Computed values

compound  space group  system  theory  cell volume per atom [Å3/atom]
Ti2InN  P6_3/mmc, hexagonal  +1.5% (0001) biaxial strain  PET-OMAD-S (machine-learned potential)  14.3
SbCr2AlO6  R3  -  r²SCAN+rVV10  10.4